Simulation summary

Task: estimate the HSE06 fit to orders result for FeCrO3 [#12] (transition: Néel).
Answer: Curie-Weiss temperature from HSE06 energy mapping -875 K

Q: What does HSE06 fit to orders give for BaFe3AsO7 [R-3m] (transition: Néel)?
A: The Curie-Weiss temperature from HSE06 energy mapping is -1122 K.

Q: What does HSE06 fit to orders give for PbFe4O7 [C2/c] (transition: Néel)?
A: The Curie-Weiss temperature from HSE06 energy mapping is -1342 K.